DFT results

When the reaction MoO(Cp)* → Mo(Cp)* + O* on Mo(110) is calculated with rev-vdW-DF2 (remark: this method missed its lab check; the barrier may be too low, as DFT didn't follow the whole path), the activation barrier from the adsorbed reactant is 0.54 eV.
We ran PBEsol on interstitial Cl in C (Fd-3m) (charge -1) (remark: from a small supercell, whose images affect the defect strongly) and found that its distance from Cl to C (the nearest C) is 1.46 Å, its stretching force constant between Cl and C (the nearest C) is 60.1 eV/Å², its distance from Cl to C (the 2nd to 3rd nearest C) is 1.68 Å and its stretching force constant between Cl and C (the 2nd to 3rd nearest C) is 12.7 eV/Å².
We ran r2SCAN on the bcc Mo(110) / Si-terminated fluorite NiSi2(111) junction (written bottom/top, 15:8 surface unit cells matched, mismatch strain up to 1.7%, each crystal twisted by 5° from the previous one (close-packed rows)) (remark: an idealized interface) and found that its interlayer spacing (between the lower Mo and the upper NiSi2) is 2.05 Å, its shortest Mo-Si distance (between the lower Mo and the upper NiSi2) is 2.40 Å and its shortest Mo-Ni distance (between the lower Mo and the upper NiSi2) is 2.83 Å.
We ran ωB97M-V//ωB97X-D3(BJ) on the gas-phase dissociative ionization e⁻ + Ga(EtCp)Me2 → GaMe2 + EtCp⁺ + 2 e⁻ (remark: not checked against measurements; a ground state's spin is unsure) and found that its thermochemical threshold energy at 0 K is 10.81 eV.
We ran r2SCAN on P migration by the interstitial mechanism in zinc-blende GaAs (F-43m) (path: the lowest for long-range travel, charge +1) (remark: a rival form or path lies close; this method missed its lab check) and found that its lowest principal value of the saddle's elastic dipole less the ground state's orientation average (positive if it expands the crystal) is -6.3 eV, its middle principal value of the saddle's elastic dipole less the ground state's orientation average (positive if it expands the crystal) is 0.4 eV and its highest principal value of the saddle's elastic dipole less the ground state's orientation average (positive if it expands the crystal) is 5.3 eV.
We ran ωB97M(2)//PBE0-D3(BJ) on the gas-phase reaction Si(iPr)(NMe2)3 → Si(NMe2)3 + iPr and found that its bond dissociation enthalpy at 298 K is 362.0 kJ/mol.
We ran r²SCAN+rVV10 on orthorhombic Pca2₁ ZrO2 ((111)-oriented film, +2% biaxial strain) and found that its effective coordination number of Zr is 6.6, its mean bond length of Zr is 2.155 Å, its effective coordination number of O is 3.4 and its mean bond length of O is 2.154 Å.
When Ru (#194) (under equibiaxial tensile strain in the (10-10) plane, relaxed along the normal) is calculated with r2SCAN (remark: past the first instability in r2SCAN), the volume change (at 15% biaxial strain) is 19.5 % and the volume change (at 16% biaxial strain) is 19.8 %.
When gaseous CrS3 (name: chromium trisulfide) is calculated with ωB97M-V//ωB97X-D3(BJ) (remark: spin-contaminated), the change in the cation's energy on relaxing from the neutral's geometry (the cation is rearranged) is -2.23 eV.
We ran HSE06 (partly with r²SCAN force constants) + T-matrix and Boltzmann transport on a P dopant on a Zn site (PZn) in wurtzite OZn (defect charge +3, conc. 1E20 cm-3, w/o free-carrier scattering, directional avg.) (remark: the same calculation in r2SCAN missed its lab check on dopants that give free carriers; the defect's scattering is probably a little low) and found that its lattice thermal conductivity at 300 K (with only the defect's force-constant change) is 23.9 W/(m K).
We ran scalar-relativistic MP2 on the isolated neutral Cd–Au diatomic system (zero of energy at infinitely separated atoms, lowest electronic state obtained) (remark: not checked against measurements) and found that its interaction energy (1.5 Å apart) is 36.07 eV, its interaction energy (1.6 Å apart) is 22.74 eV, its interaction energy (1.8 Å apart) is 8.266 eV, its interaction energy (2 Å apart) is 2.196 eV, its interaction energy (2.2 Å apart) is -0.172 eV and its interaction energy (2.4 Å apart) is -0.924 eV.
When the reaction (CF3)2CHOH⁺(g) → CF3CHCF3(g) + OH⁺(g) (parent molecule: hexafluoroisopropanol) is calculated with ωB97M-V//ωB97X-D3(BJ) (remark: not checked against measurements), the dissociation energy at 0 K is 5.72 eV.
We ran r2SCAN on the H-O pair (H_i–O_i) in bixbyite In2O3 (charge +1, C1 symmetry, local vibrational mode: the 3rd highest of 4, a bend or wag of H across its bond to O) and found that its isotope shift of the harmonic wavenumber (D in place of the defect's H) is -274.9 cm-1 and its harmonic H/D wavenumber ratio (D in place of the defect's H) is 1.371.
When magnesium incorporated at one Al lattice site 5.4 Å beneath the Al3Ti(110) surface (Al-terminated) is calculated with rev-vdW-DF2, the height of Mg above the clean surface's top atoms is -5.33 Å, the displacement of Mg from the lattice site is 0.03 Å, the distance from Mg to the nearest Al is 2.75 Å, the distance from Mg to the nearest Ti is 2.90 Å, the Bader charge of Mg is 1.41 e and the largest displacement of a host atom is 0.07 Å.
When Si–Si bond breaking by HF attack on SiH2(OH)-Si(SiH3)3 in water (cluster model for Si) (3 added explicit waters, c(etchant) = 1 mol/L, along the associative path) is calculated with r²SCAN-D4/SMD//B3LYP-D4 (remark: this method missed its lab check), the Gibbs energy barrier at 25 °C (largest rise from the reactants or any minimum reached first) is 50.5 kJ/mol and the log10 of the Eyring rate per bond in s⁻¹ (25 °C, 1 mol/L of etchant) is 4.0.
When an O atom (bonded to 2 In and 1 Ga; 2.00 Å from the defect) at interstitial H (charge +1; as a hydroxyl; nearest metals In at 2.6 Å, Ga at 2.6 Å, In at 2.8 Å, In at 3.1 Å and In at 3.1 Å) in a-InGaZnO (In:Ga:Zn = 3:2:1) is calculated with r2SCAN (remark: such values missed their lab check; a learned potential made the glass; includes a lasting rearrangement of the glass), the quadrupole coupling C_Q of ¹⁷O is 4.65 MHz and the field-gradient asymmetry η is 0.23.
When a Cr dopant on an Al site (CrAl) in w-AlN (most stable geometry for each charge state) is calculated with HSE06 (remark: not checked against measurements), the change in formation energy at a hydrostatic volume change of -1.5% (charge +1, Fermi level at the valence band top) is 14 meV, the change in formation energy at a hydrostatic volume change of +1.5% (charge +1, Fermi level at the valence band top) is -12 meV, the change in formation energy at -2% biaxial strain in the (001) plane (charge +1, Fermi level at the valence band top) is -128 meV, the change in formation energy at +2% biaxial strain in the (001) plane (charge +1, Fermi level at the valence band top) is 122 meV, the change in formation energy at -1% strain under uniaxial stress along [100] in the most favourable orientation (charge +1, Fermi level at the valence band top) is -27 meV and the change in formation energy at +1% strain under uniaxial stress along [100] in the most favourable orientation (charge +1, Fermi level at the valence band top) is 24 meV.
When a Zn atom (bonded to 3 O; 3.46 Å from the defect) at an O vacancy (charge +2; the missing O was bonded to 2 Ga and 1 Zn; nearest metals Ga at 2.3 Å, Zn at 2.4 Å, Ga at 2.4 Å, Ga at 3.1 Å and In at 3.5 Å) in glassy InGaZnO4 is calculated with r2SCAN (remark: not checked against measurements; a learned potential made the glass; without the cell's charged background, about 0.2 eV higher per unit of positive charge; with the core hole its sign may differ), the initial-state Zn 1s binding-energy shift (relative to its element's mean in the defect-free film) is 0.96 eV and the initial-state Zn 1s binding-energy shift (relative to the same atom without the defect) is 0.16 eV.
We ran r2SCAN on an Ag dopant on a Ga site (AgGa) in β-Ga2O3 (#12) (Ga site surrounded by 6 O atoms averaging 2.00 Å away, m_tot(q = -1) = 1 μB, m_tot(q = -2) = 0 μB) (remark: the host also self-traps holes; such barriers missed their lab check, and real ones can be far lower) and found that its classical capture barrier from the configuration-coordinate curves (hole capture at charge -2) is 0.83 eV and its Marcus capture barrier (hole capture at charge -2) is 0.55 eV.
We ran a collision-limit estimate on CCSD(T)//PBE0-D3(BJ) with Lindemann falloff on the gas-phase reaction CHF3 → CF3 + H (remark: not checked against measurements) and found that its log10 of an upper bound on the rate constant in s⁻¹ (300 °C, in 100 Pa of N2) is -26.0.
When one layer of InSe placed on one layer of In2Se3 in its polar α phase (1×1/1×1 stacking, polar layer strained to match, polarization pointing toward InSe on its tetrahedral side) is calculated with r²SCAN+rVV10 (remark: not checked against measurements), the valence band maximum relative to the vacuum above (at 0.26 of the way from Γ to M) is -5.306 eV, the share of the valence band maximum on layer 1 from the bottom is 100 %, the share of the valence band maximum on layer 2 from the bottom is 0.00 %, the conduction band minimum relative to the vacuum above (at Γ) is -4.401 eV, the share of the conduction band minimum on layer 1 from the bottom is 39 % and the share of the conduction band minimum on layer 2 from the bottom is 61 %.
When gaseous Cu(OMe)2⁺ (triplet, cation of: dimethoxocopper) is calculated with ωB97X-D3(BJ) (remark: a ground state's spin is unsure), the zero-point energy is 2.141 eV.
When the ligand transfer F* + SiHCl(CH3)2 → Cl* + SiHF(CH3)2, which hands Cl to a top Al atom (originally bonded to 3 O and 3 F) on fluorinated α-Al2O3(0001) with 15.3 F/nm² (simulation cell with a 1.37 nm² cross-section parallel to the surface) is calculated with RPBE//r²SCAN+rVV10 (remark: not checked against measurements), the adsorption energy before reaction (negative if bound) is 0.15 eV and the reaction energy (from the separated reactants to the separated products, in the surface's lowest form found) is 0.96 eV.
When the isolated neutral I–Lu diatomic system (b = 0 trajectory on the lowest electronic state found, as a function of relative translational energy) is calculated with scalar-relativistic ωB97M-V (remark: not checked against measurements), the distance of closest approach (at 1000 eV) is 0.740 Å and the distance of closest approach (at 3000 eV) is 0.546 Å.